Simulation summary

When La2Zr2S7 (Fd-3m) is calculated with r2SCAN, the ν (Hill average) is 0.312, the polycrystalline longitudinal sound velocity is 5.516 km/s, the transverse acoustic velocity v_T in polycrystalline form is 2.886 km/s and the Debye temperature from elastic constants is 328.9 K. When SnHf2Se6 (C2/m) is calculated with SOGGA (remark: doubtful: it includes the strain energy of another functional's geometry), the formation energy from the elements is -0.95 eV/atom. We ran TASK on C12H8AgN5O3 (C2) (under an applied pressure of 4 GPa) and found that its calculated bandgap energy is 1.83 eV. When Ni5Al6 (Immm) is calculated with HSE12s, the density of states within about 0.4 eV of the Fermi energy is 0.293 states/eV per atom. We ran optB88-vdW on Sn5Ge4Si (Cm) and found that its formation energy from the elements is 0.04 eV/atom. When Al2Pt3Cu3Ni2 (Pm) is calculated with MACE-MPA-0 (machine-learned potential), the formation energy from the elements is -0.26 eV/atom. We ran PBEsol on PbBiPO6 (P312) and found that its directionally averaged hole effective mass (harmonic mean) is 0.731 m_e, its polycrystalline shear modulus in the Voigt-Reuss-Hill approximation is 41.57 GPa, its polycrystalline Young's modulus (Hill) is 110.6 GPa, its second-order elastic constant C11 is 224.8 GPa and its second-order elastic constant C12 is 133.2 GPa. We ran LMBJ on BNH2 (P4_32_12) (under an applied pressure of 2 GPa) and found that its directionally averaged hole effective mass (harmonic mean) is 4.828 m_e.